Br₅Hg₂Tl (Cmcm) by r²SCAN+rVV10 → mean Bader charge (Tl) 0.73 e, mean Bader charge (Hg) 0.73 e, mean Bader charge (Br) -0.44 e
MgMn3(P2O7)2 (P21/c) by r²SCAN+U → mean Bader charge (Mg) 1.81 e, mean Bader charge (Mn) 1.61 e, mean Bader charge (P) 3.88 e, mean Bader charge (O) -1.58 e
CuLa₂NiPd (P2₁/m) by r²SCAN → mean Bader charge (La) 1.30 e, mean Bader charge (Ni) -0.89 e, mean Bader charge (Pd) -1.30 e, mean Bader charge (Cu) -0.40 e
FeNiSe₂ (P-4m2) by r²SCAN+rVV10 → mean Bader charge (Ni) 0.26 e, mean Bader charge (Fe) 0.85 e, mean Bader charge (Se) -0.56 e